According to DFT-PBE, Al5P3Sb2 (I-4m2) (remark: doubtful: it includes the strain energy of another functional's geometry) has a formation energy per atom of -0.41 eV atom⁻¹.
According to DFT (r2SCAN), the Ta-W compound TaW2 (P-3m1) (remark: doubtful: it includes the strain energy of another functional's geometry) has a formation energy per atom of -0.07 eV atom⁻¹.
According to LAK, SnGeSi6C8 (Cm) (remark: doubtful: it includes the strain energy of another functional's geometry) has a formation energy per atom of 0.01 eV atom⁻¹.
According to DFT (r2SCAN), Cs4SnTe3S (R3m) (remark: doubtful: it includes the strain energy of another functional's geometry) has a formation energy per atom of -1.04 eV atom⁻¹.
At the DFT-PBE level, the zirconium vanadium oxide Zr3VO8 (Immm) shows a formation energy per atom of -3.07 eV atom⁻¹.
According to WC, karrooite (MgTi2O5) (Cmcm) (remark: doubtful: it includes the strain energy of another functional's geometry) has a formation energy per atom of -3.14 eV atom⁻¹. Measurements on MgTi2O5 (Cmcm) find a formation enthalpy of -2508.1 kJ/mol, or -3.2493 eV/atom (298 K).
At the DFT (r2SCAN) level, zinc-blende aluminum antimonide shows a formation energy per atom of -0.26 eV atom⁻¹. In experiments on AlSb (F-43m), the formation enthalpy is -50.2 kJ/mol, or -0.26 eV/atom (cubic, 298 K).
At the PET-OMAD-S (machine-learned potential) level, the hafnium tantalum carbide Hf6TaC7 (C2/m) shows a formation energy per atom of -1.00 eV atom⁻¹.
According to DFT-PBEsol, ordered Hf0.5Ti0.5Ge (Amm2) has a formation energy per atom of -0.53 eV atom⁻¹.
According to DFT (r2SCAN), GeSi3C3Sn (P3m1) has a formation energy per atom of 0.35 eV atom⁻¹.
According to r2SCAN+D3(BJ), Sb2Se2Te (R3m) (remark: doubtful: it includes the strain energy of another functional's geometry) has a formation energy per atom of -0.23 eV atom⁻¹.
At the DFT (r2SCAN) level, ordered Cd0.8Hg0.2Te (Imm2) (remark: doubtful: it includes the strain energy of another functional's geometry) shows a formation energy per atom of -0.49 eV atom⁻¹.